compound; symmetry; theory; result
BRh6Ti2; Fm-3m; GGA-PBE; "density ρ 9.80 g/cm^3; energy above the convex hull of competing phases -65 meV/atom; cohesive energy (E_coh) 6.38 eV atom⁻¹; Fermi-level density of states 0.61 per eV per atom"
Au2ORb4; I4/mmm; HSE; calculated bandgap energy 1.3 eV
CaCdCs4Se4; I222; HSE06 under pressure (with r2SCAN+rVV10's cells and pressures); HSE06 minimum direct gap deformation potential dE_g^dir/d ln V -3.49 eV
Be3CN2O2; P-4m2; GGA-PBE; "G 213 GPa; elastic modulus 501 GPa"
I3KrMo; P63/mmc; HSE06+D3; calculated bandgap energy 2.5 eV
Mg3Ni4O8; R-3m; r2SCAN+U; total magnetic moment per atom 0.0 Bohr magnetons per atom
Ag2BaO4; Fmmm; r²SCAN; "density ρ 5.73 g/cm^3; energy above the convex hull of competing phases 85 meV/atom; cohesive energy (E_coh) 3.72 eV atom⁻¹"
P (phosphorus); I4/mcm; r2SCAN+rVV10; total magnetic moment per atom 0.0 Bohr magnetons per atom
EuIF; P4/nmm; HSE; HSE06 band gap 3.36 eV
RbLi2ScF6; R3m; r²SCAN; calculated bandgap energy 7.6 eV
Ga2HoRh; Cmcm; GGA-PBE; "density ρ 9.26 g/cm^3; energy above the convex hull of competing phases 2 meV/atom; Fermi-level density of states 0.70 per eV per atom"
SrSO3 (strontium sulfite); R3m; DD-r2SCANH with spin-orbit coupling; difference between the lowest direct and fundamental band gaps (E_dir − Eg) in DD-r2SCANH 0.53 eV
MoNi2P3; P-6m2; r²SCAN; occupied Mo d-band center -3.55 eV
Hf5S8Sn2Te4; C2/m; r2SCAN+rVV10; "density ρ 6.18 g/cm^3; energy above the convex hull of competing phases 37 meV/atom; cohesive energy (E_coh) 5.26 eV atom⁻¹"
BeCs2F6V; Pmc21; r2SCAN+U; total magnetic moment per atom 0.0 Bohr magnetons per atom
BF5HNa; P-1; r²SCAN; total magnetic moment per atom 0.0 Bohr magnetons per atom